DFT results

LiAgCoF4 [P2] by PBE+U → maximum atom-resolved spin moment 2.790 μB